{"formula": "IrScZn", "sg": "Cmcm", "xc": "r2SCAN", "bulk modulus K [GPa]": 143}